DFT results

According to rev-vdW-DF2//r²SCAN+rVV10, the reaction In(SCH3)2* + F* + CH3SH(g) → In(SCH3)3* + HF(g) at a top In atom (originally bonded to 6 F) on InF3(01-12) slab (1.17 nm² supercell) (remark: not checked against measurements; a state may be metastable) has a ligand uptake energy (negative = exothermic) of 0.31 eV.
According to rev-vdW-DF2//r²SCAN+rVV10, the reaction Sn(SCH3)2* + CH3SH(g) → Sn(SCH3)3* + H* (on O) at a top Sn atom (originally bonded to 5 O) on uncovered (110) surface of SnO2 in the rutile structure (1.29 nm² supercell) (remark: not checked against measurements; a state may be metastable; sensitive to the slab's thickness) has a ligand uptake energy (negative = exothermic) of -0.77 eV.
At the rev-vdW-DF2//r²SCAN+rVV10 level, the reaction Hf* + F* + H2(g) → HfH* + HF(g) at a top Hf atom (originally bonded to 6 F) on HfF4(-111) (1.78 nm² cell) (remark: not checked against measurements) shows a ligand uptake energy (negative = exothermic) of 1.94 eV.
At the ωB97M-V//r²SCAN+rVV10 level, the reaction GaCl3(CO)* + CO(g) → GaCl3(CO)2* at a top Ga atom (originally bonded to 3 O) on bare β-Ga2O3(010) (1.37 nm² cell) (remark: not checked against measurements; a state may be metastable; the surface is metastable, as it has a lower form) shows a ligand uptake energy (negative = exothermic) of 0.25 eV.
According to ωB97M-V//r²SCAN+rVV10, the reaction Y* + F* + Sn(acac)2(g) → Y(acac)* + SnF(acac)(g) at the added Y atom (originally bonded to 6 F) on YF3(010) with one added YF3 unit (1.66 nm² cell) (remark: not checked against measurements) has a ligand uptake energy (negative = exothermic) of -0.70 eV.
According to ωB97M-V//r²SCAN+rVV10, the reaction Y* + F* + HI(g) → YI* + HF(g) at a top Y atom (originally bonded to 3 O and 3 F) on fluorinated Y2O3(111) surface of the bixbyite phase at a F coverage of 3.1 nm⁻² (1.94 nm² supercell) (remark: not checked against measurements; a state may be metastable) has a ligand uptake energy (negative = exothermic) of 0.04 eV.
According to HSE06-D3(BJ)//r²SCAN+rVV10, the reaction Sc(tfac)* + F* + Htfac(g) → Sc(tfac)2* + HF(g) (tfac = trifluoroacetylacetonate) at a top Sc atom (originally bonded to 5 F) on ScF3(100) at its fivefold site (1.62 nm² cell) (remark: not checked against measurements; a state may be metastable; includes a rearrangement of the surface) has a ligand uptake energy (negative = exothermic) of 0.68 eV.
At the ωB97M-V//r²SCAN+rVV10 level, the reaction Sn(C2H5)* + F* + Zn(C2H5)2(g) → Sn(C2H5)2* + ZnF(C2H5)(g) at a top Sn atom (originally bonded to 6 F) on SnF4(001) slab (1.65 nm² supercell) (remark: not checked against measurements; a state may be metastable) shows a ligand uptake energy (negative = exothermic) of 0.60 eV.